Calculated properties

compound  space group  system  method  remark  result
AgLu₂Pd  P4/mmm  -  PBEsol  doubtful  Fermi-surface average of vF 5.591 10⁵ m/s
AgCaMg  I4mm  -  HSE12s  -  Fermi-surface average of vF 6.128 10⁵ m/s
SrYGa2  Amm2  -  PBEsol  -  Fermi-surface average of vF 2.448 10⁵ m/s; GH 26.85 GPa; isotropic Young's modulus in the Voigt–Reuss–Hill (VRH) scheme 66.95 GPa; direction-averaged ωp 2.245 eV; directionally averaged resistivity–mean free path product 32.47 10⁻¹⁶ Ω m²; ν_VRH 0.247
Sr2Cu  Fm-3m  on the lattice of Sr2Rh  rev-vdW-DF2  -  Fermi-surface average of vF 3.760 10⁵ m/s
L12 Pd₃Ti  -  +1.5% biaxial strain in the (111) plane, other dimensions held  AM05  -  Fermi-surface average of vF 1.874 10⁵ m/s
Ag₃Al  Pmm2  -  PBEsol  doubtful  Fermi-surface average of vF 8.869 10⁵ m/s
TiZr₃  Pmm2  -  rVV10  doubtful  Fermi-surface average of vF 2.503 10⁵ m/s
HgYAuGa  F-43m  -  PBEsol  doubtful  Fermi-surface average of vF 8.668 10⁵ m/s